1. amorphous indium gallium zinc oxide with an atomic ratio of In:Ga:Zn = 1:2:1, O atom (bonded to 3 In and 1 Zn; 3.06 Å from the defect) at interstitial H (charge +1; as a hydroxyl; nearest metals Ga at 2.4 Å, In at 2.6 Å, In at 2.7 Å, In at 2.9 Å and In at 3.0 Å): LAK on r2SCAN geometries (remark: such values missed their lab check; a learned potential made the glass) quadrupole coupling C_Q of ¹⁷O -2.93 MHz
2. the gas-phase dissociative electron attachment e⁻ + FeF → Fe⁻ + F: ωB97M-V//ωB97X-D3(BJ) (remark: not checked against measurements; unsure, as CCSD(T) disagrees; a ground state's spin is unsure) thermochemical threshold energy at 0 K 4.38 eV
3. diamond cubic Si (Fd-3m), interstitial Hf, charge 0, spin 1, about C3v symmetry, nucleus: Si with 4 Si at 2.35 to 2.36 Å, 5.95 Å from the atom with the most spin, mean of 6 alike: HSE06 hybrid DFT (remark: the ground state is unsure; sensitive to the k-mesh) net spin on the atom (in its Voronoi cell) 0.007 electrons, net s spin on the atom (in its PAW sphere) 0.001 electrons, net p spin on the atom (in its PAW sphere) 0.002 electrons
4. hexagonal AsRuZr, r2SCAN-relaxed structure: r2SCAN meta-GGA product ρλ of resistivity and mean free path (constant mean free path, along a) 34.0 ×10⁻¹⁶ Ω m², product ρλ of resistivity and mean free path (constant mean free path, along c) 7.78 ×10⁻¹⁶ Ω m², product ρλ of resistivity and mean free path (constant mean free path, from the conductivity's mean over directions) 16.0 ×10⁻¹⁶ Ω m²
5. indium gallium zinc oxide (InGaZnO4) (No. 10), fluorine interstitial, Ga and Zn ordered in rows, charge 0, spin 1/2, about Cs symmetry, nucleus: Zn with 4 O at 1.96 to 1.99 Å, 3.53 Å from the atom with the most spin, mean of 2 alike: DD-PBE0 on HSE06 geometries (remark: the sign means little, as η is near 1) quadrupole coupling eQVzz/h of ⁶⁷Zn 6.66 MHz
6. Lu-doped wurtzite GaN with Lu on 8.33% of cation sites, film orientation (0001), +1% biaxial strain, Ga44Lu4N48 simulation cell, one quasi-random structure: r2SCAN+rVV10 volume per cation site 23.70 Å³, c/a ratio 1.589, mean internal parameter u 0.3818, mean in-plane stress (positive if tensile) 3.8 GPa
7. perovskite CaTiO3 with 1 Ga for Ti and 1 interstitial H in 8 formula units, lowest arrangement found, stress-free, space group P1: r2SCAN+rVV10 (remark: not checked against measurements) mean bond length of Ca 2.455 Å, shortest bond of Ca 2.308 Å, effective coordination number of Ca 7.6, largest displacement of Ca from its ideal site 0.37 Å, mean bond length of Ti 1.951 Å, shortest bond of Ti 1.812 Å
8. magnesium oxide (MgO), substitutional selenium on the oxygen site, neutral charge state, defect density 1×10²⁰ cm⁻³: r2SCAN + T-matrix and Boltzmann transport (remark: this method missed its lab check) reduction of the lattice thermal conductivity at 300 K 31 %, added thermal resistivity at 300 K 8.3 m K/kW
9. gas-phase reaction InCl2(OEt) → InCl(OEt) + Cl: a collision-limit estimate on ωB97M-V//PBE0-D3(BJ) (remark: not checked against measurements) log10 of an upper bound on the high-pressure rate constant in s⁻¹ (200 °C) -23.5, log10 of an upper bound on the high-pressure rate constant in s⁻¹ (300 °C) -16.5, log10 of an upper bound on the high-pressure rate constant in s⁻¹ (400 °C) -11.5
10. gaseous AsO2Br⁻, doublet, anion of: bromodioxoarsenic: ωB97X-D3(BJ) As-O distance (center to ligand) 1.645 Å, As-Br distance 2.494 Å, Br-As-O angle 106 degrees, O-As-O angle 121 degrees
11. second transition state in the aqueous cleavage of the Si-O bond of Si(OH)-O at a bridgehead of the cage Si(OSiH2O)3SiH (a cluster model of SiO2) by acid hydrolysis with H3O⁺, 3 further explicit waters, etchant at 1 mol/L, associative path; at this point: H transfer: ωB97M-V/SMD//B3LYP-D4 Si-O Wiberg bond order (bond to the leaving group) 0.43, intrinsic atomic orbital charge on the central Si 1.89 e, intrinsic atomic orbital charge on the leaving O -0.89 e
12. isolated neutral O–Te atom pair, lowest-energy spin-unrestricted solution found: scalar-relativistic Hartree-Fock (remark: unlike r2SCAN's) net number of unpaired spins (0.4 Å apart) 2
13. gaseous MoCpH(CO), name: carbonyl(cyclopentadienyl)hydridomolybdenum: r2SCAN-D4//ωB97X-D3(BJ) (remark: not checked against measurements; a ground state's spin is unsure) adiabatic electron affinity 1.42 eV, anion vertical detachment energy 1.68 eV
14. zinc-blende GaP (F-43m), Sn on Ga's site, charge +1, no free-carrier scattering, 1e20 defects/cm³: PBEsol (partly with r2SCAN force constants) + T-matrix and Boltzmann transport (remark: the same calculation in r2SCAN missed its lab check on dopants that give free carriers) lattice thermal conductivity at 300 K (with only the defect's mass change) 55.3 W/(m K)
15. Mo (No. 229), oxygen diffusing interstitially, in 1 bar H2O + 1 bar H2, dilute limit assumed, compound phases excluded: r2SCAN+rVV10 + harmonic transition-state theory on rescaled r2SCAN geometries and vibrations (remark: the same calculation in r2SCAN missed its lab check on diffusivities; in at least one functional the barrier is too small to resolve; rough, as the barrier is comparable to kT) log10 of the permeability in atoms/(m s) (100 °C) -7.5, log10 of the permeability in atoms/(m s) (400 °C) 4.8, log10 of the permeability in atoms/(m s) (800 °C) 10.7
16. intermetallic Mo3Al (No. 223), V_MoV_Al: r2SCAN + transition-state theory with r2SCAN vibrations (remark: this method missed its lab check on diffusion in compounds; a lower path may exist) log10 of the defect's own diffusion coefficient in cm²/s at 300 °C -16.9
17. a-In-Ga-Zn-O (In:Ga:Zn = 10:1:1) containing an O_i defect, site relaxing to a peroxide at q = 0, first O: d(O–In) = 2.28, 2.28 Å, second O: d(O–Ga) = 1.92 Å, d(O–In) = 2.23, 2.60 Å: HSE06 hybrid DFT (remark: a learned potential made the glass; not checked against measurements, and a related check on crystals missed; the RPA puts such levels lower in energy; one site in one model; includes a lasting rearrangement of the glass) transition level below conduction band (0/-2) 0.62 eV
18. clean Pt(111), ordered monolayer of the thiol C12H26S (R-SH → RS* + ½ H2, R = dodecyl), 1-molecule cell, 5 molecules/nm²: BEEF-vdW on rev-vdW-DF2 geometries (remark: not checked against measurements) reaction energy per molecule (from the uncoated surface and the gas, negative if favourable) -1.60 eV, work function of the uncoated surface 5.92 eV
19. Si-H bond oxidation by H2O2 in water (SiGe cluster model Si(GeH3)3-H), 3 extra explicit H2O, [etchant] = 1 M, multistep oxidation pathway: LC-ωPBE-D3(BJ)/SMD//B3LYP-D4 (remark: this method missed its lab check) Gibbs energy of the reactant complex relative to the separated reactants (25 °C) 25.2 kJ/mol, Gibbs energy of the intermediate relative to the separated reactants (adduct, 25 °C) 112.5 kJ/mol, Gibbs energy of the second transition state relative to the separated reactants (H-O forms, Si-H breaks and O-O breaks, 25 °C) 167.3 kJ/mol, Gibbs energy of the product complex relative to the separated reactants (25 °C) -386.1 kJ/mol
20. initially clean Cu(111) surface with F at a coverage of 1.5 × 10¹⁴ cm⁻², recoil ejection of F from the surface, PKA: outermost F with 3 F–Cu bonds to the surface, E_PKA = 4.365 eV, direction: outward normal, cell: 0.66 nm², temperature: 0 K, one trajectory: r2SCAN molecular dynamics (remark: may be off, as the trajectory didn't conserve energy well; the fragment may still share charge with the slab where its flight was stopped) gain in potential energy (at 8.25 fs) 0.72 eV, gain in potential energy (at 17.72 fs) 1.81 eV, gain in potential energy (at 27.1 fs) 2.55 eV, gain in potential energy (at 40.57 fs) 3.06 eV
21. a bilayer of WSSe (Se-W-S from the bottom) on WSSe (S-W-Se from the bottom) in AbA AcA stacking, sites lettered from the bottom, anions in capitals: rev-vdW-DF2 (remark: not checked against measurements; sensitive to the choice of valence shells) energy relative to AbA BaB stacking 70.95 meV per unit cell, interlayer spacing between the facing atomic planes 3.769 Å
22. gas-phase reaction AlH2(SiMe3) → AlH + SiHMe3: ωB97M-V//PBE0-D3(BJ) (remark: not checked against measurements) activation enthalpy at 298 K (one step) 155.2 kJ/mol, Gibbs energy of activation at 298 K and 1 bar (one step) 161 kJ/mol, Gibbs energy of activation at 500 K and 1 bar (one step) 164 kJ/mol, Gibbs energy of activation at 700 K and 1 bar (one step) 169 kJ/mol
23. alpha-AlF3 (01-12), 6-fold coordinated site, ligand transfer F* + SiCl4 → Cl* + SiFCl3, which hands Cl to a top Al atom (originally bonded to 6 F), 1.92 nm^2 surface supercell: ωB97M-V//r2SCAN+rVV10 (remark: r2SCAN+rVV10 missed its lab check on barriers; a higher saddle may lie on the way; the barrier may be largely the molecule's release from another site; the saddle may be that of another motion) activation barrier (from the adsorbed state) 0.82 eV, transition-state energy (relative to the separated reactants) 0.15 eV, reverse barrier (from the adsorbed products) 1.43 eV, overall barrier (largest rise from any state to a later one, desorption included) 1.07 eV
24. gas-phase dissociative electron attachment e⁻ + ZnMe(CH2Ph) → Zn(CH2Ph) + CH3⁻: ωB97M-V//ωB97X-D3(BJ) (remark: not checked against measurements) thermochemical threshold energy at 0 K 3.04 eV